Calculated properties

crystal & space group & functional & remark & result & observed \\
\hline
orthorhombic Pb2GaCl7 & Pmn2_1, no. 31 & r2SCAN+rVV10 & - & net moment 0.0 μB/atom & - \\
monoclinic ZnBeSi2O6 & C2, no. 5 & r2SCAN meta-GGA & - & energy of formation -2.7 eV/atom & - \\
hexagonal PbSe & P6_3/m, no. 176 & GGA-PBE & - & density 6.47 g/cm³; energy above competing phases 77 meV/atom; cohesive energy 3.27 eV/atom & PbSe (Fm-3m): cohesive energy 523 kJ/mol (heats of formation); PbSe (clausthalite, cubic, Fm-3m): density 8.1 g/cm³ (single crystal) \\
hexagonal Ba2SrCl6 & P-6, no. 174 & r2SCAN+rVV10 & - & energy of formation -3.0 eV/atom & - \\
pyrite CoS2 & - & r2SCAN+rVV10 & - & density 4.90 g/cm³; energy above competing phases -39 meV/atom; cohesive energy 4.22 eV/atom; states at Fermi level 0.32 per eV per atom & density 4.8213 g/cm³ (cattierite, X-ray density) \\
LiBa2AgAs2 & P-6m2 & r2SCAN+rVV10 & - & net moment 0.0 μB/atom & - \\
tetragonal NbNi8 & I4/mmm, no. 139 & GGA-PBE & - & density 9.00 g/cm³; energy above competing phases 2 meV/atom; cohesive energy 5.14 eV/atom; states at Fermi level 1.29 per eV per atom & - \\
orthorhombic Ca2Tb3Si3 & Cmcm, no. 63 & r2SCAN meta-GGA & 4f moments left out & net moment 0.1 μB/atom & - \\